Simulation summary

PW6B95-D3(BJ)//ωB97X-D3(BJ) run on gas-phase protolysis MoH2Cp2 + HCOOH → MoH(HCOO)Cp2 + H2 (remark: the same calculation in ωB97M-V missed its lab check on activation energies) finished: ΔH‡ (298 K, singlet path, vs. separated reactants) = 126.4 kJ/mol